DFT results

crystal	system	functional	Hirshfeld charge of the C atom (in the sixth atomic layer) [e]	Hirshfeld charge of the C atom (in the ninth atomic layer) [e]
clean Si(001)-2×1, calculated in a cell of four dimers	neutral C atom on Si's site, 1.18 nm² cell	r2SCAN+rVV10	-0.26	-0.26